DFT results

Q: What does rSCAN give for Si6C4SnGe (Cm)?
A: The electronic DOS in a window of about ±0.4 eV centered on the Fermi energy is 0.101 states/eV per atom.